First-principles data

We ran r2SCAN+rVV10 on α-bismuth ferrite and found that its highest spin magnetic moment among all atomic sites is 3.881 μ_B. When it is measured, the ordered moment is 3.7 μB (perovskite, for Fe, neutron diffraction). We ran r2SCAN on a (111)-oriented surface of fluorite neptunium dioxide (12.3 Å film) and found that its highest spin magnetic moment among all atomic sites is 2.692 μ_B. We ran TM on hexagonal AsCeNi (P-6m2, No. 187) and found that its highest spin magnetic moment among all atomic sites is 0.628 μ_B. When tetragonal Cd3Ce (I4/mmm, No. 139) is calculated with PBEsol, the highest spin magnetic moment among all atomic sites is 0.650 μ_B, the D(E) averaged from about 0.4 eV below to about 0.4 eV above E_F is 2.305 states/eV per atom and the spin polarisation of the electronic states near the Fermi level is 60.64 %. When orthorhombic Mn3Rb2S4 (Ibam, No. 72) is calculated with r2SCAN+rVV10 (remark: not the ground state), the highest spin magnetic moment among all atomic sites is 4.407 μ_B. When a (11-20)-oriented surface of trigonal CrF6MgRb (P312, No. 149) (10.5 Å film) is calculated with PBEsol+U, the highest spin magnetic moment among all atomic sites is 2.816 μ_B. When the (11-20) surface of La2FePdO6 (R-3) (11.3 Å film) is calculated with PBEsol (remark: not the ground state), the highest spin magnetic moment among all atomic sites is 2.943 μ_B. We ran LDA on orthorhombic PtU (Cmcm, No. 63) (remark: doubtful: this method may have relaxed the cell to another structure than the given one) and found that its highest spin magnetic moment among all atomic sites is 0.414 μ_B. When tetragonal Co2GeLa2Si (P4mm, No. 99) is calculated with SOGGA, the highest spin magnetic moment among all atomic sites is 0.404 μ_B. When a (001)-oriented surface of cubic AsCrTe (P213, No. 198) (6.3 Å film) is calculated with HISS, the highest spin magnetic moment among all atomic sites is 3.392 μ_B. We ran PBEsol on a (010)-oriented surface of monoclinic O4TiV (P21/m, No. 11) (11.0 Å film) and found that its highest spin magnetic moment among all atomic sites is 0.915 μ_B. We ran PBEsol+SOC on double perovskite barium holmium tantalate (remark: doubtful) and found that its highest spin magnetic moment among all atomic sites is 3.718 μ_B and its highest atom-resolved orbital moment m_L in absolute value is 3.079 μ_B. We ran HSE06 on a (11-20)-oriented surface of trigonal Al2EuGe2 (P-3m1, No. 164) (4.2 Å film) and found that its highest spin magnetic moment among all atomic sites is 6.958 μ_B. When a neutral Ta-on-Mo antisite (next to 6 Se) in Ta2Mo2Se5Te3 (P3m1) (36-atom cell) is calculated with HISS, the highest spin magnetic moment among all atomic sites is 0.551 μ_B. We ran mBEEF on rhombohedral InNiO3 (R3c, No. 161) and found that its highest spin magnetic moment among all atomic sites is 1.002 μ_B. When a (100)-oriented surface of tetragonal Ge2Pd2U (I4/mmm, No. 139) (4.1 Å film) is calculated with PBEsol (remark: not the ground state; doubtful: the result may have an error that comes from the set-up or the analysis), the highest spin magnetic moment among all atomic sites is 2.279 μ_B. When tellurium-site phosphorus in rhombohedral H4La2Te (R-3m, No. 166) (25% P) is calculated with r2SCAN (remark: doubtful), the highest spin magnetic moment among all atomic sites is 0.610 μ_B. When Te substituting for Cl (site 2 of 2) in Rb4AuICl2 (P2/m) (1 in 8) is calculated with HSE06 (remark: doubtful), the highest spin magnetic moment among all atomic sites is 0.778 μ_B. We ran HSE12s on a (010)-oriented surface of monoclinic Ca5MnP4 (Cm, No. 8) (8.1 Å film) (remark: not the ground state) and found that its highest spin magnetic moment among all atomic sites is 4.374 μ_B. When a (10-10)-oriented surface of rhombohedral BaGdO3 (R-3c, No. 167) (7.1 Å film) is calculated with HSE06, the highest spin magnetic moment among all atomic sites is 6.888 μ_B. When a (100)-oriented surface of tetragonal Cl5Fr2MoO (I4mm, No. 107) (10.9 Å film) is calculated with HSE06, the highest spin magnetic moment among all atomic sites is 0.484 μ_B. When a (11-20)-oriented surface of trigonal AlCu2FeO4 (P-3m1, No. 164) (5.6 Å film) is calculated with r2SCAN, the highest spin magnetic moment among all atomic sites is 3.968 μ_B. When monoclinic AgBr2Cl6Cu3 (Cm, No. 8) is calculated with r2SCAN+D3(BJ), the highest spin magnetic moment among all atomic sites is 0.548 μ_B. When monoclinic CrF6GaIn (C2, No. 5) is calculated with r2SCAN+rVV10, the highest spin magnetic moment among all atomic sites is 3.333 μ_B. When Cr substituting for Ge in CuInGeO4 (Cc) (1 in 4) is calculated with r2SCAN+rVV10 (remark: doubtful: differences from other cells or methods may come from unequal k-meshes, smearings or other settings), the highest spin magnetic moment among all atomic sites is 1.673 μ_B. When NiAsO4 (I41md) is calculated with TPSS, the highest spin magnetic moment among all atomic sites is 0.873 μ_B. When a free-standing 2D crystal of monoclinic MnPtSe4 (C2/m, No. 12) (2 layers) is calculated with LDA (remark: not the ground state), the highest spin magnetic moment among all atomic sites is 2.927 μ_B. We ran PBEsol on Lu substituting for Pt in half-Heusler TiPtGe (F-43m) (12.5% Lu) (remark: doubtful: the cells may differ in a second way, such as a distortion that only some of them made, so their differences needn't come from the stated change) and found that its highest spin magnetic moment among all atomic sites is 1.080 μ_B. We ran PBEsol+U on copper molybdate-III (remark: not the ground state) and found that its highest spin magnetic moment among all atomic sites is 0.000 μ_B. We ran r2SCAN on rhombohedral La2MgMnO6 (R-3, No. 148) and found that its highest spin magnetic moment among all atomic sites is 2.597 μ_B. When cubic CrCs2I6In (Fm-3m, No. 225) is calculated with HISS (remark: not the ground state), the highest spin magnetic moment among all atomic sites is 3.436 μ_B. When a (100)-oriented surface of tetragonal BaLaNiO6Ru (I-4, No. 82) (5.5 Å film) is calculated with r2SCAN (remark: doubtful: the run may have ended in a false, metastable or unconverged electronic or spin state), the highest spin magnetic moment among all atomic sites is 1.498 μ_B.